[the learned potential PET-MAD (on structures that it relaxed and DFT didn't)] orthorhombic Li5O2Cl (space group Imm2, #44), ion: Li, by: vacancy: activation energy for Li vacancy hopping (machine-learned force field) = 0.09 eV, ML-potential V_Li diffusion barrier E_mig for transport in all three directions = 0.52 eV